Calculated properties

Calculations on bis(ethylcyclopentadienyl)ruthenium adsorbed on a full inhibitor layer of HCOOH (bound by HCOOH + OH* → CHO2* + H2O; 1.4 per nm²) on SiOCH model surface of methylated a-SiO2 (2.8 Si-CH3/nm², 1.4 OH/nm²) (1.45 nm² cell, gas at 10 Pa) with transition-state theory on rev-vdW-DF2//r²SCAN+rVV10 (remark: not checked against measurements; one patch of a glass that a learned potential made; the slab may have a lower form; with estimated vibrations) yield a log10 θ_mol,eq (fractional, non-reactive) at 250 °C of -9.3.
With HSE06 on r²SCAN geometries, we obtain for an In atom (with a share of the trapped electrons; neighbours O at 2.09, 2.20, 2.37 and 2.59 Å; nearest metal Ga at 2.75 Å; 2.71 Å from the defect) at interstitial H (charge -1; as a hydroxyl; nearest metals Zn at 2.2 Å, In at 2.6 Å, Ga at 2.6 Å, In at 2.7 Å and In at 2.8 Å) in amorphous InGaZnO4 (cooled at 3 K/ps) (remark: such values missed their lab check, which had only other elements; a learned potential made the glass; metals trap two of the electrons, and in HSE06 such forms are almost never as stable as charge +1; includes a lasting rearrangement of the glass) a C_Q (e²qQ/h) of ¹¹⁵In of -449 MHz and an EFG asymmetry parameter η of 0.75.
Calculations on hydrogen interstitial (H_i) in amorphous In-Ga oxide with In:Ga = 3:1 (charge +1, as a hydroxyl whose O is bonded to Ga at 1.92 Å, In at 2.14 Å, In at 2.25 Å, with the next O 1.5 Å from H) with DFT (r2SCAN) (remark: a learned potential made the glass; this method's wavenumbers just missed their lab check) yield an O-H stretching frequency in the harmonic approximation of 2591 cm-1, an interatomic distance of the O–H bond of 1.021 angstrom and a QTAIM charge of H of 0.62 e.
Calculations on Ni-terminated δ-Ni2Si(100) with Cu substituted for one Ni atom 4.4 Å below the surface (axes b < a < c) with BEEF-vdW on rescaled rev-vdW-DF2 geometries (remark: the same calculation in rev-vdW-DF2 missed its lab check on pure metals; the clean slab may be magnetic) yield a formation energy of substitutional Cu on the Ni site, referenced to solid Cu and ferromagnetic solid Ni of 0.74 eV.